DFT results

According to LC-ωPBE, InI in Cmcm (on the r2SCAN+rVV10 structure) has a theoretical least direct gap of 5.47 eV.